formula & symmetry & case & method & remark & result \\
\hline
pyrite-type PdAs₂ & - & neutral As vacancy (VAs), As-rich & r²SCAN & - & defect formation energy without geometry optimisation 2.41 eV; change in net magnetic moment 0.0 μB \\
Sb2 Sr1 Zn2 & P3̄m1 & neutral Sb vacancy (VSb), Sb-rich & r2SCAN+rVV10 & ends as Zn on Sb's site beside a vacancy of Zn & defect formation energy without geometry optimisation 3.32 eV \\